DFT results

rev-vdW-DF2 predicts that the reaction CF3CO* → CF3* + CO* on Rh(111) precovered with 6.0 O per nm² (1.01 nm² cell) (remark: the layer rearranges into a higher form than its reference, and a lower one may exist) has a r‡(C–C), breaking bond of 2.12 Å, an imaginary frequency of the transition state (magnitude, rigid slab) of 339 cm-1, a net atomic Bader charges summed over the adsorbate in the transition state of -0.20 e and a ΔE_ZPE‡ for the forward reaction of -0.07 eV.